First-principles data

At the r²SCAN level, CaPt2AuB in Pmm2 shows a formation energy from the elements of -0.6 eV/atom.

According to optB86b-vdW, Au3BiBa3F3 in No. 166 has a formation energy from the elements of -2.0 eV/atom.

At the r²SCAN level, HgSn4 in P6/mmm shows a formation energy from the elements of 0.1 eV/atom.

According to r²SCAN, RbSnBi in I-42d has a formation energy from the elements of -0.3 eV/atom.

According to r2SCAN+rVV10, hexagonal ZnS has a formation energy from the elements of -1.0 eV/atom. As measured, ZnS (phase not stated) has a formation enthalpy of -206 kJ/mol (298 K).

According to r²SCAN, Pt2YNa in No. 225 has a formation energy from the elements of -0.8 eV/atom.

According to PBEsol, Ta7MgO12 in No. 146 has a formation energy from the elements of -2.5 eV/atom.

At the r²SCAN level, ordered Cd0.5Zn0.5Br2 in No. 110 shows a formation energy from the elements of -1.0 eV/atom.

At the r²SCAN level, TaZr6N7 in No. 148 shows a formation energy from the elements of -1.8 eV/atom.

According to r²SCAN, Ga3Ni2Ge in No. 62 has a formation energy from the elements of -0.3 eV/atom.

According to r2SCAN+rVV10, BiLaO2Te in No. 63 has a formation energy from the elements of -2.2 eV/atom.

According to r²SCAN, Al2ZnMo in No. 139 has a formation energy from the elements of -0.3 eV/atom.